Calculated properties

1. α-cristobalite SiO2(101) with a single-silanol density of 4.9 nm⁻², band of the Si-O stretch of OH bonded to Hf and Si (one mode per cell) at the reacting site after the step O-Hf(OMe)3* + H2S → O-Hf(OMe)2(SH)* + MeOH (earlier: Hf(OMe)4 monomer binds at O-H and loses OMe as MeOH), cell area 1.6 nm²: r2SCAN+rVV10 (remark: the product may have lower forms) avg. bond length (stretching bonds) 1.672 Å, longitudinal interatomic force constant (Cartesian IFC) of the bond 19.4 eV/Å²
2. fluorinated w-ZnO(10-10), 11.9 F nm⁻², O atom (bonded to H and C; donating an H bond to F) of intact adsorbed HCOOH, surface coverage 0.75 nm⁻²: PBEsol ΔSCF on r2SCAN+rVV10 geometries (remark: its lab check passed, but had no case like this; the surface is metastable, as it has a lower form; at best metastable, as a reacted form is lower) O 1s binding energy (referenced to the vacuum level of the adsorbate-free surface, calibrated to one measured line) 540.29 eV, ΔE_B(O 1s) relative to the substrate line 3.10 eV
3. amorphous GaZnO_x (Ga/Zn = 5/1), O atom (neighbours Ga at 1.77 Å (which has 4 O), Ga at 1.79 Å (4 O); 2.09 Å from the defect) at an O vacancy (charge +2; the missing O was bonded to 3 Ga; nearest metals Ga at 1.6 Å, Ga at 2.2 Å, Ga at 2.6 Å, Ga at 3.3 Å and Ga at 3.4 Å): r2SCAN ΔSCF (remark: not checked against measurements; a learned potential made the glass; includes a lasting rearrangement of the glass; without the cell's charged background, about 0.2 eV higher per unit of positive charge) oxygen 1s core-level binding energy minus its mean value in the film without defects -0.17 eV
4. dissociation of adsorbed CH3OH to adsorbed CH2OH and H on Ir(111) with 1.9 preadsorbed acetylacetonate ligands per nm², 1.61 nm² cell, acac: acetylacetonate: RPBE//rev-vdW-DF2 (remark: not checked against measurements) reaction energy for separately adsorbed reactants and products -0.11 eV
5. cubic Nb (Im-3m), interstitial fluorine (F_i), in equilibrium with F2 at 1 bar, compound phases excluded: RPBE on rescaled r2SCAN geometries (remark: not checked against measurements; beyond the dilute limit, so only a formal value) log10 of the fluorine solubility (atoms per host atom) at 100 °C 14.9, log10 of the fluorine solubility (atoms per host atom) at 400 °C 6.6, log10 of the fluorine solubility (atoms per host atom) at 800 °C 2.9
6. tantalum adatom on zirconium (0001): DFT (PBEsol) shortest adatom–Zr bond length at the global-minimum site 2.62 Å, adsorption height at the most stable site, measured from the clean surface's topmost atom 1.80 Å, Hirshfeld spin moment (absolute value) of the adsorbed atom at its global-minimum adsorption site 0.82 μB
7. 4H-SiC (P63mc), O on C's site next to Ti on Si's site, 4H polytype, charge -1, spin 1/2, on the hexagonal site of C and the quasi-cubic site of Si, about Cs symmetry, nucleus: C with 3 Si at 1.84 to 1.85 Å and 1 Ti at 2.07 Å, 2.07 Å from the atom with the most spin, mean of 2 alike: r2SCAN on HSE06 geometries (remark: in a test radical the isotropic part was over 25% off the all-electron value) isotropic ¹³C hyperfine coupling constant -7.26 MHz, anisotropic ¹³C HFC A_aniso (A∥ = A_iso + 2A_aniso) -1.22 MHz
8. H-terminated Si(100)-(2×1), one H per dimer atom, etch step I(g) → I (on its neighbour Si and a further Si), with the surface's Si-Si parted (the first reaction of I• near the Si-Si back bond of (*Si)2(*SiH)SiI), 1.18 nm² surface cell: r2SCAN+rVV10 (remark: the gas has taken charge in one state, which semilocal DFT tends to put too low; without the halogen atom's spin-orbit coupling) ZPVE correction to the adsorption energy before reaction 0 eV
9. amorphous InGaO_x (In/Ga = 1/5), Ga atom (bonded to 4 O and 1 H; to 4 O without the defect; 1.77 Å from the defect) at an O vacancy with two H 4.2 and 7.2 Å away (charge +2; as one H on metal and a hydroxyl; the missing O was bonded to 3 Ga; the metals nearest to the vacant site are Ga at 1.9 Å, Ga at 2.2 Å, Ga at 2.3 Å, Ga at 3.0 Å and Ga at 3.0 Å): HSE06 on r2SCAN geometries (remark: such values missed their lab check; a learned potential made the glass) ⁷¹Ga quadrupolar coupling constant C_Q -9.2 MHz
10. Aurivillius-phase SrBi2Ta2O9 (Cmc2_1), manganese at the bismuth position (Mn_Bi): r2SCAN meta-GGA nearest-neighbour distance d_NN of Mn (neighbour: O), charge 0 1.87 Å, displacement of Mn from the lattice site in charge state 0 1.25 Å, nearest-neighbour distance d_NN of Mn (neighbour: O), charge -1 2.06 Å, displacement of Mn from the lattice site in charge state -1 0.33 Å
11. AlN (wurtzite), In content 12.5% and Gd content 12.5% of cation sites, zero stress, single Al36In6Gd6N48 SQS, homogeneous polarization switching via the nonpolar h-BN-like phase: DFT-LDA (remark: not checked against measurements) switching barrier E_b 236.0 meV per formula unit, reaction energy of polarization switching, E_final − E_initial, without dopant rearrangement 1.5 meV per formula unit, P_s = ΔP/2 along the c axis 123.0 μC/cm2
12. Mg3CdTe4 (P-43m), As on Mg's site, an ordered alloy: HSE06 hybrid DFT (remark: this charge state isn't settled) nearest-neighbour distance d_NN of As (neighbour: Te), charge +2 2.71 Å, displacement of As from the lattice site in charge state +2 0.01 Å
13. bond-breaking step that turns adsorbed SiH3OCH(CH3)2 into adsorbed SiH2OCH(CH3)2 plus hydrogen adatom on Si/Ti-terminated Ti5Si3(0001): harmonic transition-state theory on r2SCAN+rVV10//rev-vdW-DF2 (remark: the same calculation in rev-vdW-DF2 missed its lab check on barriers; run without spin, with rev-vdW-DF2's change with spin added; the program warned about an electronic state; the saddle has no imaginary mode on a rigid slab; the barrier may be too low, as DFT didn't follow the whole path; it probably has a faster way to split; the saddle is mainly another motion than the bond's breaking) log10 k_f(200 °C) in s⁻¹ 9.3, log10 k_f(300 °C) in s⁻¹ 9.9, log10 k_f(400 °C) in s⁻¹ 10.4, lg(k_rev/s⁻¹) at 300 °C, site-normalised, unit coverages 0.3
14. gaseous HfCp2, name: bis(cyclopentadienyl)hafnium: binary-encounter-Bethe (BEB) theory on G0W0 levels//ωB97X-D3(BJ) (remark: not checked against measurements; a ground state's spin is unsure) electron-impact ionization rate constant (Maxwellian EEDF, T_e = 2 eV) 4.5e-15 m³/s, electron-impact ionization rate constant (Maxwellian EEDF, T_e = 3 eV) 1.9e-14 m³/s, electron-impact ionization rate constant (Maxwellian EEDF, T_e = 5 eV) 7.3e-14 m³/s, electron-impact ionization rate constant (Maxwellian EEDF, T_e = 10 eV) 2.8e-13 m³/s
15. amorphous In-Ga oxide (In:Ga = 1:1), Ga atom (bonded to 4 O; 3.76 Å from the defect) at an O vacancy with one H 3.0 Å away (charge +1; as H on metal; the missing O was bonded to 2 In and 2 Ga; the metals nearest to the vacant site are In at 2.2 Å, Ga at 2.4 Å, Ga at 2.4 Å, In at 2.8 Å and Ga at 3.4 Å): HSE06 on r2SCAN geometries (remark: such values missed their lab check; a learned potential made the glass; the sign means little, as η is near 1) ⁷¹Ga quadrupolar coupling constant C_Q 27.5 MHz
16. aqueous oxidation of the Si-P bond of SiH2(OH)-PH2 (a cluster model of phosphorus-doped silicon) by peracetic acid with HF, nonconcerted oxidation, 3 additional explicit H₂O, 1 M preformed etchant complex: ωB97M-V/C-PCM//B3LYP-D4 (remark: this method missed its lab check; a lower path may exist) ΔG‡ at 25 °C (maximum rise in G from the reactants or any prior minimum) 95.8 kJ/mol, log10 of the per-bond transition state theory rate in s⁻¹ at 25 °C with 1 M preformed etchant complex -4.0